According to r2SCAN, a neutral N vacancy in Ti4BN3 (space group C2/m) (N-rich) has a formation energy of 2.9 eV.

At the r2SCAN level, a neutral vacant La site (Va_La) in Al3Ag8La3 (space group C2/m) (La-rich limit) shows a formation energy of 2.9 eV.

At the r2SCAN level, a neutral vacant Al site (Va_Al) in Al16Rh7Sc6 (space group Fm-3m) (Al-rich limit) shows a formation energy of 2.0 eV.

At the r2SCAN level, a neutral vacant Ca site (Va_Ca) in Ag3MgCa2 (space group P6_3/mmc) (Ca-rich limit) shows a formation energy of 1.1 eV.

According to r2SCAN, a neutral vacant Zn site (Va_Zn) in In2ZnCu2S5 (space group C222_1) (Zn-rich limit) has a formation energy of 2.6 eV.

According to r2SCAN, a neutral O vacancy in Ba2CaWO6 (space group I4/m) (O-rich) has a formation energy of 6.3 eV.

At the r2SCAN level, a neutral Ni vacancy in Ni5Pt4 (space group I4/mmm) (Ni-rich) shows a formation energy of 1.2 eV.

At the HSE06 level, a neutral vacant O site (Va_O) in ScInAs2O8 (space group C2/m) (O-rich limit) shows a formation energy of 2.3 eV.

According to r2SCAN, a neutral vacant O site (Va_O) in Zr3Y4O12 (space group P-1) (O-rich limit) has a formation energy of 6.7 eV.

At the r2SCAN level, a neutral vacant Te site (Va_Te) in Sc2GeTe4 (space group R-3m) (Te-rich limit) shows a formation energy of 2.4 eV.

According to r²SCAN+rVV10, a neutral Ga vacancy in Y6GaS5 (space group C2/m) (Ga-rich) has a formation energy of 2.1 eV.

At the r²SCAN+rVV10 level, a neutral vacant Te site (Va_Te) in InRbTe2 (space group I4/mcm) (Te-rich limit) shows a formation energy of 2.4 eV.

According to r²SCAN+rVV10, a neutral Pd vacancy in orthorhombic PdS2 (space group Pbca) (Pd-rich) has a formation energy of 1.3 eV.

At the r2SCAN level, a neutral N vacancy in Ca3GaN3 (space group P63/m) (N-rich) shows a formation energy of 1.9 eV.

At the r2SCAN level, a neutral vacant N site (Va_N) in Al2Hf3N (space group P4_132) (N-rich limit) shows a formation energy of 4.2 eV.

At the r²SCAN+rVV10 level, a neutral vacant S site (Va_S) in antimony thiophosphate (space group P-1) (S-rich limit) shows a formation energy of 1.1 eV.